orthogersdorffite (nickel sulfarsenide), (010) facet, slab thickness = 11.2 Å / r2SCAN+rVV10 / near-Fermi-level density of states (DOS, window half-width ≈ 0.2 eV) 0.566 states/eV per atom
Nb2W, (001) film, about 10 Å thick, with Si for the outermost Nb / DFT (r2SCAN) / near-Fermi-level density of states (DOS, window half-width ≈ 0.2 eV) 0.651 states/eV per atom